Calculated properties

(010) orthorhombic Zr2BN surface in Cmcm by r2SCAN -> E_surf 1.53 J m-2
(123) orthorhombic K2Zn3SiAs4 surface in Ibam by r2SCAN -> E_surf 0.37 J m-2
(116) tetragonal MgPd2Pt5 surface in I4/mmm by r²SCAN+rVV10 -> E_surf 2.19 J m-2
(010) orthorhombic Sc4BSe3 surface in Cmmm by r2SCAN -> E_surf 0.75 J m-2
spinel CdCr2O4 in Fd-3m, (100) surface by r²SCAN+U -> E_surf 1.60 J m-2
(001) orthorhombic MnFe6Si surface in Cmmm by r2SCAN -> E_surf 2.46 J m-2
harmunite (calcium ferrite), (302) face by r2SCAN -> E_surf 1.27 J m-2
(10-17) rhombohedral BiInS2 surface in R-3m by r²SCAN+rVV10 -> E_surf 0.35 J m-2
Zr2CuSi2 in C2/m, (20-1) surface by r2SCAN -> E_surf 2.03 J m-2
(010) orthorhombic K4ZnBi2 surface in C222_1 by r²SCAN+rVV10 -> E_surf 0.28 J m-2
(100) cubic Ti4ON3 surface in Pm-3m by r2SCAN -> E_surf 1.40 J m-2
ZrSnSe4 in P-3m1, (10-16) surface by r²SCAN+rVV10 -> E_surf 0.42 J m-2
(211) α-cesium chloride surface by r2SCAN -> E_surf 0.19 J m-2
(321) cubic V3Ni surface in Pm-3n by r2SCAN -> E_surf 2.84 J m-2
ThTiO4 in I41/a, (103) surface by r2SCAN -> E_surf 1.25 J m-2
Si2BP in I-42d, (213) surface by r2SCAN (remark: may be polar) -> E_surf 1.85 J m-2
(101) tetragonal La2Te surface in I4/mmm by PBEsol -> E_surf 0.85 J m-2
(111) monoclinic BaCu3As2 surface in C2/m by r2SCAN -> E_surf 0.62 J m-2
W2Si in Fddd, (011) surface by r²SCAN+rVV10 -> E_surf 3.09 J m-2
(0001) trigonal NaNiIO6 surface in P312, spin-restricted by r2SCAN -> E_surf 1.74 J m-2
(41-53) rhombohedral Zr6CI12 surface in R-3 by r2SCAN -> E_surf 0.06 J m-2
SrBi2Ta2O9 in I4/mmm, (100) surface by r2SCAN -> E_surf 1.06 J m-2
orthorhombic BaNb2O6 (barium metaniobate) in Pmma, (201) face by r2SCAN (remark: may be polar) -> E_surf 0.91 J m-2
SrCu5P3 in Cmcm, (010) surface by r2SCAN -> E_surf 0.73 J m-2
(110) sodalite-type tetracalcium trialuminate surface by r²SCAN+U -> E_surf 1.34 J m-2
(331) cubic In2Ti2O7 surface in Fd-3m by r2SCAN -> E_surf 0.96 J m-2
(120) orthorhombic Mg3CdSe4 surface in Pmn2_1 by r2SCAN -> E_surf 0.45 J m-2
PbO2 in Pnma, (201) surface by r2SCAN -> E_surf 0.62 J m-2
(010) orthorhombic Fe3Al2Si4 surface in Cmcm, spin-restricted by r2SCAN -> E_surf 1.95 J m-2
(113) orthorhombic Nb2Pd surface in Fmmm by r2SCAN -> E_surf 2.21 J m-2
(111) orthorhombic La2MgO4 surface in Cmce by r2SCAN -> E_surf 1.05 J m-2
spinel CdAl2S4 in Fd-3m, (311) surface by r2SCAN -> E_surf 0.61 J m-2